* amorphous ternary oxide containing indium and zinc in a mole ratio of 2 to 1, Zn atom (neighbours O at 1.97, 2.00 and 2.03 Å; H at 1.62 Å; nearest metal Zn at 2.70 Å; 1.62 Å from the defect) at an O vacancy holding one H (charge -1; as H on metal; the missing O was bonded to 2 In and 2 Zn; nearest metals Zn at 2.1 Å, Zn at 2.2 Å, In at 2.5 Å, In at 2.5 Å and In at 3.2 Å): r2SCAN (remark: not checked against measurements; a learned potential made the glass; the structure isn't a minimum in HSE06; it may ionize in a larger cell; metals trap two of the electrons, and in HSE06 such forms are almost never as stable as charge +1; includes a lasting rearrangement of the glass; without the cell's charged background, about 0.2 eV higher per unit of positive charge; with the core hole its sign may differ) initial-state Zn 1s binding-energy shift (relative to its element's mean in the defect-free film) 0.71 eV, initial-state Zn 1s binding-energy shift (relative to the same atom without the defect) 0.56 eV
* amorphous 1:3:6 indium-gallium-zinc oxide, Zn atom (bonded to 4 O; 2.29 Å from the defect) at an O vacancy with one H 4.2 Å away (charge -1; as H on metal; the missing O was bonded to 1 Ga and 3 Zn; the metals nearest to the vacant site are Zn at 1.4 Å, Zn at 1.4 Å, Zn at 1.6 Å, Zn at 3.4 Å and Zn at 3.4 Å): r2SCAN (remark: not checked against measurements; a learned potential made the glass; metals trap two of the electrons, and in HSE06 such forms are almost never as stable as charge +1; without the cell's charged background, about 0.2 eV higher per unit of positive charge; with the core hole its sign may differ) initial-state Zn 1s binding-energy shift (relative to its element's mean in the defect-free film) -0.32 eV, initial-state Zn 1s binding-energy shift (relative to the same atom without the defect) -0.46 eV
* amorphous ternary oxide containing gallium and zinc in a mole ratio of 2 to 1, Zn atom (bonded to 3 O; to 4 O without the defect; 2.09 Å from the defect) at an O vacancy with one H 3.4 Å away (charge +1; as H on metal; the missing O was bonded to 2 Ga and 1 Zn; the metals nearest to the vacant site are Ga at 1.7 Å, Ga at 2.0 Å, Zn at 2.1 Å, Ga at 3.3 Å and Zn at 3.4 Å): r2SCAN (remark: not checked against measurements; a learned potential made the glass; without the cell's charged background, about 0.2 eV higher per unit of positive charge; with the core hole its sign may differ) initial-state Zn 1s binding-energy shift (relative to its element's mean in the defect-free film) 1.03 eV, initial-state Zn 1s binding-energy shift (relative to the same atom without the defect) 0.78 eV
* amorphous 1:4:1 indium-gallium-zinc oxide, Zn atom (bonded to 5 O; 3.84 Å from the defect) at an O vacancy with one H 2.0 Å away (charge -1; as H on metal; the missing O was bonded to 1 In and 2 Ga; the metals nearest to the vacant site are Ga at 1.5 Å, In at 1.6 Å, Ga at 2.3 Å, Ga at 3.3 Å and Zn at 3.6 Å): r2SCAN (remark: not checked against measurements; a learned potential made the glass; metals trap two of the electrons, and in HSE06 such forms are almost never as stable as charge +1; without the cell's charged background, about 0.2 eV higher per unit of positive charge; with the core hole its sign may differ) initial-state Zn 1s binding-energy shift (relative to its element's mean in the defect-free film) -0.21 eV, initial-state Zn 1s binding-energy shift (relative to the same atom without the defect) 0.01 eV